Computed values

[HSE06 with independent particles, at long wavelengths] 4H-ZnS (space group P63mc): static birefringence Δn (HSE06, IPA) = 0.008, n(0) (HSE06, IPA) = 2.22; vs experiment: ZnS (cubic, F-43m): refractive index 2.35 (at 633 nm, bulk); ZnS (wurtzite, P63mc): size of the birefringence 0.004 (single crystal, at 1400 nm)
[HSE06 with independent particles, at long wavelengths] MnGa2S4 (space group I-4): static birefringence Δn (HSE06, IPA) = 0.016, n(0) (HSE06, IPA) = 2.23